DFT results

crystal; symmetry; theory; E_f [eV/atom]
Ca2HfMnC2N2; P63/mmc, no. 194; r2SCAN; -0.95